Computed values

Within RPBE, bcc W Σ9(114)[1-10] STGB (interstitial P at the boundary) (one P atom per 0.21 nm² of boundary, pulled along its normal at 0 K with the lateral lattice held, 34-site bicrystal 4.5 Å across at its narrowest with boundaries 13 Å apart) (remark: not checked against measurements; usually a few % past an instability) is found to have a maximum normal stress in a first-principles tensile test of 25.8 GPa.

the bixbyite-phase In2O3 (111) surface after fluorination (3.4 × 10¹⁴ bridging F atoms/cm²) was studied in HSE06 ΔSCF on r2SCAN+rVV10 geometries (remark: its lab check passed, but had no case like this; its calibration, in a metal, may not carry over), where its interior In 3d5/2 BE (depth ≈ 4 Å, vs. E_vac, one-point calibration to experiment) equals 449.83 eV.

Within r2SCAN+rVV10, an α-In2Se3-type monolayer of Ga2Se3 (at +1% biaxial strain, uniform polarization reversal at fixed lattice, starting with the fourfold metal below and sixfold above, s is the path length over all atoms) (remark: not checked against measurements) is found to have an electrostatic potential step ΔV at path length s = 0.29 Å (upper minus lower vacuum) of -1.23 V, an electrostatic potential step ΔV at path length s = 0.5 Å (upper minus lower vacuum) of -1.16 V, an electrostatic potential step ΔV at path length s = 0.74 Å (upper minus lower vacuum) of -1.03 V, an electrostatic potential step ΔV at path length s = 0.98 Å (upper minus lower vacuum) of -0.89 V, an electrostatic potential step ΔV at path length s = 1.23 Å (upper minus lower vacuum) of -0.69 V and an electrostatic potential step ΔV at path length s = 1.59 Å (upper minus lower vacuum) of -0.46 V.

The [11-2]-oriented open step edge on the (111) face of CoSi2 (fluorite structure, unreconstructed, terrace ending in a whole Si-Co-Si layer, one layer high, from the vicinal (153) surface with terraces 5.6 Å wide, second lowest-energy edge termination in PBEsol at midway chemical potentials, whose least coordinated atom is Si with 5 neighbours, stoichiometric) was studied in LDA on rescaled PBEsol geometries (remark: such dipoles came out smaller than the few measured ones), where its step dipole moment per repeat unit (positive when it reduces the work function) equals 0.120 D.

scission of surface-bound Ti(NH2)Cl4 into surface-bound TiCl4 and NH2 on the N/Ti termination of TiN(100) was studied in r2SCAN+rVV10//rev-vdW-DF2 (remark: the same calculation in rev-vdW-DF2 missed its lab check), where its energy barrier for the surface reaction from the adsorbed initial state equals 1.19 eV.

Within rev-vdW-DF2, 4-layer MoSe2 with AbA BcB AbA BaB stacking (sites lettered from the bottom, anions in capitals) (remark: not checked against measurements) is found to have a site-averaged electrostatic potential difference φ_2 − φ_1 (layers indexed bottom to top) of -40.8 mV, a site-averaged electrostatic potential difference φ_3 − φ_2 (layers indexed bottom to top) of 50.4 mV and a site-averaged electrostatic potential difference φ_4 − φ_3 (layers indexed bottom to top) of -9.2 mV.

Within rev-vdW-DF2, CHCCHCH(C)O adsorbed on Mo(111) (remark: this method missed its lab check; some starts fell apart, so it may be short-lived) is found to have a reaction energy to form it from the gases CH4, H2O and H2 of 4.07 eV.

Cl on Al's site in Al5W (space group P6322) (the 2d Al site) was studied in r2SCAN + defect scattering theory (remark: not checked against measurements; only the initial slope, as a whole at.% may add far less), where its direction-averaged residual resistivity per atomic percent in the dilute limit equals 56.9 μΩ cm per at.%, its a-axis residual resistivity per atomic percent in the dilute limit equals 50.6 μΩ cm per at.% and its specific residual resistivity along the c axis (dilute limit) equals 69.4 μΩ cm per at.%.

the gas-phase silylation Pt(acac)2 + SiH4 → Pt(SiH3)(acac) + Hacac (Hacac: acetylacetone (enol), acac: acetylacetonate) was studied in r2SCAN-D4//ωB97X-D3(BJ) (remark: not checked against measurements; a far lower saddle may exist), where its TS enthalpy at 298 K relative to separated reactants (singlet pathway, step 1 of 2) equals 101.8 kJ mol⁻¹.

Within r2SCAN molecular dynamics, a lattice Si atom given an initial recoil energy in SiC (space group #186) (4H polytype, on one of the polytype's inequivalent sites, bonded to 4 C, 192-atom cell at 0 K, kicked along [1 -0.01 -0.99 -0.23], 4° from pointing at a bonded neighbour, on a line that passes 0.1 Å from the C atom 1.9 Å ahead, one trajectory after a recoil of 20.6 eV) is found to have an instantaneous KE of the primary recoil (t = 3.78 fs) of 16.57 eV, an instantaneous KE of the primary recoil (t = 5.7 fs) of 10.77 eV, an instantaneous KE of the primary recoil (t = 7.75 fs) of 4.88 eV, an instantaneous KE of the primary recoil (t = 11.5 fs) of 1.08 eV, an instantaneous KE of the primary recoil (t = 16.66 fs) of 0.22 eV and an instantaneous KE of the primary recoil (t = 25.39 fs) of 0.09 eV.

Within r2SCAN meta-GGA, an extra Al atom in amorphous Ga2O3 (charge +3, Fermi level at mid-gap, mean over cells' lowest sites) (remark: not checked against measurements; a learned potential made the glass) is found to have a dissolution energy relative to bulk Al of -6.22 eV and a formation energy with μ_Al set to the energy of an isolated Al atom of -9.81 eV.

Within r2SCAN+rVV10, an m-ZrO2 (100) slab in vacuum (P21/c, 12 cation layers) (bare) (remark: not checked against measurements; the k-mesh can miss a band edge) is found to have a χ (bulk CBM, two-surface average) of 3.62 eV.

Within DFT (PBEsol), m-phase ZrO2 (P21/c) containing yttrium at 12.5% and tungsten at 6.25% of all cations (stress-free, one quasi-random Zr26Y4W2O64 cell) (remark: not checked against measurements) is found to have a min(a_pc, b_pc, c_pc) of 5.152 Å, a middle pseudocubic lattice parameter of 5.230 Å and a largest of the three pseudocubic cell lengths of 5.303 Å.

the loss of OH from Ru(OH)3 to give Ru(OH)2 in the gas phase was studied in B2GP-PLYP-D3(BJ)//ωB97X-D3(BJ) (remark: not checked against measurements), where its BDE at 0 K equals 3.04 eV.

Ir (space group #225) (under a constant hydrostatic tension of 2 GPa, in tension along [111], other stresses relaxed, stress and strain counted from the hydrostatic state) was studied in DFT (PBEsol), where its σ_true (tension, ε = 1%) equals 6.46 GPa, its σ_true (tension, ε = 2.5%) equals 15.2 GPa and its σ_true (tension, ε = 5%) equals 27.6 GPa.

Within r2SCAN+rVV10//rev-vdW-DF2, Mo(NH)F4* → MoNF4* + H* on the Mo/N-terminated β-Mo2N(001) surface (remark: this method puts whole depositions too far uphill) is found to have a reaction energy for separately adsorbed reactants and products of 0.20 eV.